{"compound": "a-SiOₓ (x = 1.5, Si44O66 model)", "system": "reaction Si-O + H2 → Si-H + H-O of one molecule with one Si-O bond, one typical site, bond length 1.63 Å, attacked Si bound to 3 O and 1 Si, leaving O bound to 2 Si with a bond angle of 146°", "method": "transition-state theory on r2SCAN+rVV10", "remark": "not checked against measurements; the glass is a bond-switching model; no tunnelling or back reaction", "log10 of the frequency factor in s⁻¹ at 25 °C, zero-point term included": 9.8, "common logarithm of the rate constant in s⁻¹ at T = 400 °C, given a molecule neighboring the bond": -11.5, "log₁₀ k_eff (effective rate per bond in s⁻¹, equilibrium with 1 bar gas, 400 °C)": -14.7, "log10 of the frequency factor in s⁻¹ at 400 °C, zero-point term included": 9.9, "common logarithm of the rate constant in s⁻¹ at T = 900 °C, given a molecule neighboring the bond": -2.5, "log₁₀ k_eff (effective rate per bond in s⁻¹, equilibrium with 1 bar gas, 900 °C)": -5.6}
{"compound": "zinc-blende Si0.5Ge0.5", "system": "Si-site Cu, ordered-alloy cell, N↑ − N↓ equivalent to 0 μB with defect charge -1 and 1 μB with defect charge -2", "method": "HISS", "remark": "the spin is unsure; such values missed their lab check", "vertical emission energy for radiative electron capture at charge state -1 [eV]": 0.43, "vertical photoionization energy for electron emission from charge state -2 [eV]": 0.63, "vertical emission energy for radiative capture of a hole by the defect in charge state -2 [eV]": 0.72, "Franck-Condon photoionization energy for hole release from charge -1 [eV]": 0.92}
{"compound": "monoclinic HfO2", "system": "Hf-site Sn neighboring Hf-site Lu, energetically preferred configuration in each charge state", "method": "DD-r2SCAN", "remark": "not checked against measurements", "defect relaxation volume for q = 0 [Å3]": 7.4}
{"compound": "sapphire (Al2O3)", "system": "missing O atom neighboring O-site N, total spin moment of 0 μB in the +3 charge state and 1 μB in the +2 charge state, with a metastable structure in the +2 charge state", "method": "hybrid DFT (HSE06)", "remark": "it has rearranged away from the named sites; a lower electronic state was found; other motions may carry the capture; the carrier moves to other atoms on the way, and a lower barrier may exist; one vibration describes it poorly; such barriers missed their lab check, and real ones can be far lower", "non-radiative electron-capture barrier by Marcus theory, starting from charge state +3 [eV]": 0.71}
{"compound": "single interstitial Ru atom in a-Ta50Si20N30", "system": "atom relaxed after insertion at the largest voids, unweighted mean over sites", "method": "PBEsol on r2SCAN geometries", "remark": "not checked against measurements; a learned potential made the glass", "insertion energy relative to bulk Ru [eV]": -0.15}
{"compound": "a parallel bilayer of MoSi2N4 with its upper layer shifted 1/6 of the cell's long diagonal from AbBcBbA AbBcBbA stacking", "system": "under a vertical pressure of 1 GPa, sites lettered from the bottom, anions in capitals, AbBcBbA BcCaCcB is at 1/3", "method": "r2SCAN+rVV10", "remark": "not checked against measurements", "energy (enthalpy) relative to AbBcBbA BcCaCcB stacking [meV per unit cell]": 48.82, "interlayer distance between facing atomic planes [Å]": 3.137, "potential step ΔV (upper minus lower vacuum) [mV]": 34.9}
{"compound": "hydroxylated rutile SnO2(110), with 4.7 terminal OH and 4.7 bridging OH per nm²", "system": "ordered monolayer of the silanetriol C10H7F17O3Si (O-H* + R-Si(OH)3 → O-Si(OH)2R* + H2O, R = 1H,1H,2H,2H-perfluorodecyl), 3.11 molecules per nm², 2 per cell", "method": "r2SCAN+rVV10 on rev-vdW-DF2 geometries", "remark": "this kind of calculation missed its lab check; sensitive to the slab's thickness; such changes were mostly too negative; the silanes aren't cross-linked", "coating-induced work function change Δφ from the vacuum level shift under flat-band conditions [eV]": 1.09}
{"compound": "reaction AlFI* → AlI* + F* on Al-terminated D023-ZrAl3(110)", "method": "r2SCAN+rVV10//rev-vdW-DF2", "remark": "this method puts whole depositions too far uphill", "energy of reaction with all species adsorbed separately [eV]": 0.18}
{"compound": "amorphous In-Ga-Zn-O (In:Ga:Zn = 2:1:3)", "system": "Zn atom (bonded to 4 O; 3.83 Å from the defect) at an O vacancy (charge 0; the missing O was bonded to 1 In and 2 Zn; nearest metals Zn at 1.2 Å, In at 1.8 Å, Zn at 2.5 Å, Zn at 3.3 Å and Zn at 3.3 Å)", "method": "DFT (r2SCAN)", "remark": "not checked against measurements; a learned potential made the glass; with the core hole its sign may differ", "initial-state chemical shift of the Zn 1s binding energy from its mean in the defect-free film [eV]": -0.28, "initial-state chemical shift of the Zn 1s XPS binding energy from the same atom's defect-free value [eV]": 0.13}
{"compound": "bare (111)-oriented aluminum surface", "system": "surface Al atom (bonded to 8 Al, and to O of the adsorbate; level with the adsorbate-free surface's top heavy atom; one of 2 alike) beside reacted dicobalt hexacarbonyl tert-butylacetylene (rearranged), adsorbed at an areal density of 0.91/nm²", "method": "r2SCAN on r2SCAN+rVV10 geometries", "remark": "other products may be lower", "net Bader charge of the aluminum atom in the ground state [e]": 0.56, "Q_Bader of Al (final state, incl. core-hole charge) [e]": -0.74}
{"compound": "α-cristobalite SiO2(101) with 4.9 single silanols per nm²", "system": "band of the rock of CH3 bonded to Si (the 3rd highest in wavenumber of 3 such; one mode per cell) at the reacting site before the step O-SiMe3* + [AlMe2(OiPr)]2 → O-Al2Me3(OiPr)2* + SiMe4 (earlier: SiMe3(NMe2) binds at O-H and loses NMe2 as HNMe2), 1.6 nm² cell", "method": "r2SCAN+rVV10", "remark": "such values missed their lab check in r2SCAN+rVV10; less sure, as it couples to atoms that were held", "harmonic frequency [cm^-1]": 665, "harmonic band position after H → D exchange [cm^-1]": 501}
{"compound": "thermal ALD of Rh on Rh(100) from Rh(C2H4)2(acac), then O3, then H2", "system": "doses: 10 Pa for 2 s then 100 Pa for 10 s then 100 Pa for 10 s, with 5 s purges, acac: acetylacetonate", "method": "a mean-field microkinetic model on RPBE//rev-vdW-DF2 (worse than guessing on published processes)", "remark": "this model missed its lab check; the model has no sink for the precursor's carbon, so any that stays limits growth; saturation is unsure, as dense layers rebuild the surface; etching; that may be false, as this functional puts deposition too far uphill; the outcome rests on a by-product's vapour pressure, which is very unsure; etching may be this functional's error", "net growth per cycle (GPC) of Rh at 400 °C [atoms/nm²]": -2.5}